trigonal diniobium nitride (space group P-31m, no. 162), H bound to the Nb vacancy, H next to 3 Nb and 1 N by r²SCAN => smallest ħω of the three localized H modes in a rigid host lattice 103 meV, H vibrational energy ħω (middle of three modes, frozen host lattice) 113 meV, vibrational quantum hν of H in a rigid host (stiffest of three modes) 171 meV
ZrC (space group Fm-3m), H trapped at a vacancy of Zr, H next to 5 Zr, host C displaced off the lattice sites by r²SCAN => smallest ħω of the three localized H modes in a rigid host lattice 84 meV, H vibrational energy ħω (middle of three modes, frozen host lattice) 87 meV, vibrational quantum hν of H in a rigid host (stiffest of three modes) 136 meV
hexagonal vanadium disilicide (space group P6_222, no. 180), diffusion of interstitial hydrogen, at the highest saddle for diffusion along [001], H next to 1 V and 3 Si by r²SCAN => energy ħω of the lower of the two H modes transverse to the diffusion path (frozen lattice) 147 meV, higher vibrational energy ħω of H perpendicular to the migration path (host atoms fixed) 217 meV
Ta2C (space group P-3m1), H trapped at a vacancy of C, H next to 6 Ta by r²SCAN => smallest ħω of the three localized H modes in a rigid host lattice 73 meV, H vibrational energy ħω (middle of three modes, frozen host lattice) 82 meV, vibrational quantum hν of H in a rigid host (stiffest of three modes) 82 meV
cubic ruthenium aluminide (space group Pm-3m, no. 221), hydrogen at an interstitial site, most stable site, H next to 2 Ru and 2 Al by r²SCAN => smallest ħω of the three localized H modes in a rigid host lattice 132 meV, H vibrational energy ħω (middle of three modes, frozen host lattice) 134 meV, vibrational quantum hν of H in a rigid host (stiffest of three modes) 227 meV
HfN (space group Fm-3m), H migration by the interstitial mechanism, at the highest saddle for diffusion in three dimensions, H next to 2 Hf and 2 N by r²SCAN => energy ħω of the lower of the two H modes transverse to the diffusion path (frozen lattice) 144 meV, higher vibrational energy ħω of H perpendicular to the migration path (host atoms fixed) 356 meV
NbC (space group Fm-3m), H trapped at a vacancy of C, H next to 6 Nb by r²SCAN => smallest ħω of the three localized H modes in a rigid host lattice 79 meV, H vibrational energy ħω (middle of three modes, frozen host lattice) 79 meV, vibrational quantum hν of H in a rigid host (stiffest of three modes) 79 meV
hexagonal osmium (space group P6_3/mmc, no. 194), diffusion of interstitial hydrogen, at the highest saddle for diffusion along [001], H next to 3 Os by r²SCAN => energy ħω of the lower of the two H modes transverse to the diffusion path (frozen lattice) 238 meV, higher vibrational energy ħω of H perpendicular to the migration path (host atoms fixed) 238 meV
MoN (space group Pnma), H trapped at a vacancy of N, H next to 6 Mo by r²SCAN => smallest ħω of the three localized H modes in a rigid host lattice 72 meV, H vibrational energy ħω (middle of three modes, frozen host lattice) 93 meV, vibrational quantum hν of H in a rigid host (stiffest of three modes) 96 meV
ScAl (space group Pm-3m), H trapped at a vacancy of Al, H next to 1 Al and 4 Sc by r²SCAN => smallest ħω of the three localized H modes in a rigid host lattice 93 meV, H vibrational energy ħω (middle of three modes, frozen host lattice) 93 meV, vibrational quantum hν of H in a rigid host (stiffest of three modes) 133 meV